At the RPBE//r2SCAN+rVV10 level, the reaction O-GaEt2* + N2O → O-GaEt(OEt)* + N2 (oxidant's insertion; following O-H* + GaEt3 → O-GaEt2* + C2H6; the grafted Ga is bonded to one O and one OH of the surface) on β-Ga2O3(010), hydroxylated, terminal OH 5.8 nm⁻², bridging OH 5.8 nm⁻² (1.37 nm² cell) (remark: not checked against measurements) shows a ΔE_ads before reaction (negative if bound) of 0.30 eV, an energy change on going from the separated reactants to the separated products of -2.85 eV, an overall reaction energy at the best site found, separated reactants to separated products of -3.01 eV, a reaction energy from separated reactants to adsorbed products, before desorption of -2.68 eV and a desorption energy E_des (gaseous product) of -0.16 eV.
At the PW6B95-D3(BJ)//ωB97X-D3(BJ) level, the product complex of the gas-phase abstraction Al(CH3CH(CH3)O)(CH3)2 + O → Al(CH3C(CH3)O)(CH3)2 + OH (triplet) (remark: not checked against measurements) shows an enthalpy minus the summed enthalpies of the isolated reactants, all at 298 K of -268.1 kJ/mol.
At the RPBE//rev-vdW-DF2 level, CH3CH2I* → C2H5* + I* on Cp-precovered Ir(111) (1.9 Cp/nm²) (1.61 nm² cell) (remark: the layer has a lower arrangement that the search missed; any barrier to entering the layer is left out; further bonds break past the saddle) shows a transition-state level on the energy profile, with the gas-phase reactant as zero of 0.64 eV.
At the B3LYP-D4/C-PCM with 12 explicit outer waters level, [WO2F4]3− in water (octahedral, doublet) shows a mean distance from tungsten to the coordinated fluorine atoms of 2.064 Å, an average W–O(oxo) bond length of 1.812 Å, a number of H-bonds donated to outer-shell waters of 0.00 and a number of solute–outer water hydrogen bonds with the solute as acceptor of 12.
According to DFT (r2SCAN), a S interstitial in TiSi2 (Fddd) (another low site, S takes a site of Si and pushes that atom out, S next to 5 Ti and 7 Si, host Si displaced off the lattice sites, 0.06 Å from the nearest ideal Si site) (remark: not checked against measurements; the lowest interstitial has a host atom off its site, which may take a high barrier to reach) has an energy relative to the most stable r2SCAN site (S with 5 Ti and 4 Si neighbors, host Si displaced off the lattice sites) excluding zero-point energy of 0.08 eV.
At the RPBE//rev-vdW-DF2 level, scission of surface-bound Co(CH2CHCH2)(CO)3 into surface-bound Co(CH2CHCH2)(CO)2 and CO on the Co/Si termination of CoSi2(110) (remark: an adsorbed state has a lower form, perhaps behind a barrier; DFT didn't follow the whole path; the reactant is unbound in this method, so this means little) shows an activation energy from the adsorbed reactant of 0.37 eV.
At the r2SCAN+rVV10 level, the band of the Si-O stretch of OH bonded to Si and Y (one mode per cell) at the reacting site after the step Y-O-H* + HfCl4 → Y-O-HfCl3* + HCl (earlier: YCp3 binds at O-H and loses Cp as CpH, then H2O replaces the grafted group's Cp with OH, releasing CpH (twice)) on hydroxylated α-cristobalite SiO2(101) (single silanols, 4.9 OH/nm²) (1.6 nm² cell) (remark: not checked against measurements; one OH had gained or lost an atom beforehand, which the equation doesn't show; the product may have lower forms) shows an infrared intensity I⊥ (per cell, field perpendicular to the surface plane) of 17 km/mol.
At the RPBE//rev-vdW-DF2 level, Ni(iPr-dad)2 adsorbed on Al-terminated Ni2Al3(10-11) (iPr-dad: 1,4-diisopropyl-1,4-diazabutadiene) (remark: the same calculation in rev-vdW-DF2 missed its lab check) shows an energy of adsorption (negative = exothermic) of -0.09 eV and a ΔE_form (ref. Ni(s), CH4(g), NH3(g), H2(g)) of 19.41 eV.
According to B2GP-PLYP-D3(BJ)//ωB97X-D3(BJ), the gas-phase dissociation TeCl(NEt2) → Te(NEt2) + Cl (remark: not checked against measurements) has a bond dissociation energy at 0 K of 2.66 eV.
According to r2SCAN+rVV10, the band of the skeletal bend at C bonded to two C, O and Ru (mixed with the rock of CH3 bonded to C; the 2nd highest in wavenumber of 4 such; one mode per cell) at the reacting site after the step Cu(acac)2 → Cu(acac)* + acac* on clean Ru(0001) surface (1.0 nm² cell) (remark: such values missed their lab check in r2SCAN+rVV10; the product may have lower forms) has a harmonic frequency of 499 1/cm and a harmonic band position after H → D exchange of 460 1/cm.
At the hybrid DFT (HSE06) level, a N interstitial in HfZrO4 (Pc) (net spin 0 μB at charge +1 and 1 μB at charge 0) (remark: such values missed their lab check) shows a ΔE_rel at q = +1, initial geometry q = 0 of 1.77 eV.
At the DFT (r2SCAN) level, O-site F paired with Hf-site Y in polar orthorhombic HfO2 (Pca2_1) (in its lowest form at each charge) (remark: not checked against measurements) shows a (0/2-) charge transition level above the VBM of 4.82 eV, a pressure coefficient of the (0/-2) charge transition level with respect to the valence band edge of 14 meV/GPa and a ∂(E_CBM − ε(0/-2))/∂P of -3 meV/GPa.
According to RPBE + harmonic transition-state theory on rescaled rev-vdW-DF2 geometries and vibrations, nitrogen in-diffusion at the stepped Rh(211) surface (the most weakly bound atom of an adsorbed layer of 9.9 N atoms/nm² (7 per cell), with the others left on the surface, from its most stable site on the surface to that up to 2.15 Å deep) (remark: not checked against measurements; metastable, as a structure with two adatoms bonded lies lower; a whole plane shifted sideways, so it may depend on the slab's size) has a log10 k (k in s⁻¹) at 200 °C of 4.2, a log10 k (k in s⁻¹) at 300 °C of 5.8 and a log10 k (k in s⁻¹) at 400 °C of 6.9.
According to DD-PBE0 on HSE06 geometries, Al-site Co in alpha-Al2O3 (R-3c) (charge -2, spin 1, about C3 symmetry, nucleus: O with 3 Al at 1.78 to 1.90 Å and 1 Co at 2.18 Å, 2.18 Å from the atom with the most spin, mean of 3 alike) has an isotropic ¹⁷O hyperfine constant A_iso of -17.8 MHz, an anisotropic part b of the ¹⁷O hyperfine interaction (A∥ = a_iso + 2b) of -2.83 MHz, a ¹⁷O quadrupole coupling constant of 2.68 MHz and a N↑ − N↓ in the atom's Voronoi cell of 0.023 electrons.
According to RPBE on rescaled PBEsol geometries, adsorbed atomic Cl on the (100) surface of TiN (Fm-3m) (unreconstructed, with the step along [010], on the vicinal (501) surface with terraces 10.5 Å wide, one Cl per 8.4 Å of step) (remark: the same calculation in r2SCAN+rVV10 missed its lab check) has an energetic preference for the best step site over the best terrace site (positive for accumulation at steps) of 0.74 eV, a change in step formation energy per unit length when Cl moves from a terrace site to a step site of -86 meV/Å, a log10 enrichment factor of the preferred step site over the preferred terrace site from dilute-limit Boltzmann statistics at 25 °C of 12.5, a log10 enrichment factor of the preferred step site over the preferred terrace site from dilute-limit Boltzmann statistics at 200 °C of 7.9 and a log10 enrichment factor of the preferred step site over the preferred terrace site from dilute-limit Boltzmann statistics at 400 °C of 5.5.
At the PBE0-D3(BJ)//ωB97X-D3(BJ) level, gaseous LaCl3(CO) (name: carbonyltrichlorolanthanum) (remark: not checked against measurements) shows a vertical ionization potential of 10.49 eV, an adiabatic ionization energy of 9.82 eV, a VEA of 0.92 eV, an EA (adiabatic) of 1.95 eV and a negative-ion vertical detachment energy of 2.72 eV.
At the DFT (r2SCAN) level, a Zn atom (bonded to 4 O; 2.72 Å from the defect) at an O vacancy (charge +2; the missing O was bonded to 2 In and 2 Zn; nearest metals Zn at 2.3 Å, In at 2.4 Å, In at 2.4 Å, Zn at 2.7 Å and In at 3.8 Å) in non-crystalline In-Zn oxide of metal composition In:Zn = 5:1 (remark: not checked against measurements; a learned potential made the glass; without the cell's charged background, about 0.2 eV higher per unit of positive charge; with the core hole its sign may differ) shows a Zn 1s binding energy shift in the initial-state approximation, relative to the Zn mean in the pristine film of 0.43 eV and a ΔEB(Zn 1s, initial state) with respect to the same site in the defect-free cell of 0.55 eV.
According to DFT (r2SCAN), chlorine trapped by the niobium vacancy in NbB2 (P6/mmm) (Cl next to 10 B and 2 Nb) (remark: the real crystal is probably full of vacancies, unlike this ideal one) has a smallest ħω of the three localized Cl modes in a rigid host lattice of 33 meV, a ħω_2 of Cl in the frozen host (ω1 ≤ ω2 ≤ ω3) of 33 meV and a vibrational quantum hν of Cl in a rigid host (stiffest of three modes) of 36 meV.
At the DFT (r2SCAN) level, F on C's site next to Ge on Si's site in 4H-SiC (P63mc) (4H polytype, charge +3, on the C site with 4 Si at 1.88 to 1.90 Å and the Si site with 4 C at 1.89 to 1.90 Å) (remark: such values missed their lab check) shows a C 1s initial-state CLS (binding-energy scale, perfect-crystal reference) of one atom at a distance of 2.3 Å from the defect centre of 1.60 eV, a C 1s ΔBE (initial state, defective minus perfect crystal, 2-atom average at 2.4 Å from the defect center) of 1.66 eV, a Si 2p initial-state CLS (binding-energy scale, perfect-crystal reference) of one atom at a distance of 2.6 Å from the defect centre of 2.13 eV, a Si 2p ΔBE (initial state, defective minus perfect crystal, 2-atom average at 2.8 Å from the defect center) of 2.08 eV, a C 1s ΔBE (initial state, defective minus perfect crystal, 2-atom average at 3.2 Å from the defect center) of 1.29 eV and a C 1s ΔBE (initial state, defective minus perfect crystal, 2-atom average at 3.3 Å from the defect center) of 1.51 eV.
According to hybrid DFT (HSE06), La-site Cu in hexagonal La2O3 (charge -1, spin 1/2, about Cs symmetry, nucleus: O with 1 Cu at 2.05 Å and 3 La at 2.35 to 2.38 Å, 2.05 Å from the atom with the most spin) has an isotropic ¹⁷O hyperfine constant A_iso of -42.8 MHz, an anisotropic part b of the ¹⁷O hyperfine interaction (A∥ = a_iso + 2b) of -14.7 MHz, a ¹⁷O quadrupole coupling constant of -3.20 MHz, an electric field gradient asymmetry parameter of 0.23, a N↑ − N↓ in the atom's Voronoi cell of 0.086 electrons and a PAW-sphere s spin population of the atom of 0.005 electrons.
At the DFT (r2SCAN) level, (10-10) cleavage through a layer of substitutional Mo on Ta sites in TaN (P-6m2) (WC-type structure, 2.95 Mo per nm² or 1 per 4 primitive cells of the plane, neutral cell, cut between atomic planes 1.70 Å apart, with N outermost on one side and Ta on the other) (remark: not checked against measurements; r2SCAN probably overstates the clean faces' magnetism) shows a change in unrelaxed cleavage energy per Mo atom with respect to the pristine crystal of -1.45 eV, a critical cleavage stress σc for rigid separation of 58.2 GPa and a relative change in cohesive strength (peak traction) vs. the pure crystal of -7.5 %.
According to DFT (r2SCAN), interstitial H near the interface of amorphous Al2O3 on amorphous Si3N4 (0.5 Å into the amorphous Al2O3 from interface 2, bonded to 1 O at charge +1, bonded to 2 Al at charge -1) (remark: one site in one model; its depth differs with its charge; the same calculation in HSE06 missed its lab check) has a defect level (+1/-1) above EV of a-Si3N4 of 1.12 eV.
At the PBEsol on HSE06 geometries level, Ti-site Mo in rutile (TiO2) (charge +1, spin 1/2, about Cs symmetry, nucleus: Mo with 6 O at 1.79 to 2.09 Å, part of the defect and with the most spin) (remark: not checked against measurements; its structure isn't quite that of the measured centre) shows a ⁹⁵Mo quadrupolar coupling constant CQ of -3.32 MHz.
According to LDA on r2SCAN+rVV10 geometries, Lu in place of Hf at the 180° domain wall on (010) in polar orthorhombic (Pca21) Hf0.5Zr0.5O2 (with the tetragonal pattern reversed and the polar layers in register, which is locally Pbca, cations ordered in planes that alternate along c, charge -1, defect at (0, 0, 0) of the non-polar parent's cell, one defect per 53 Å² of wall, wall moving with oxygen crossing the cation plane) (remark: not checked against measurements) has a total barrier to moving the same area of domain wall with no defect present of 0.766 eV.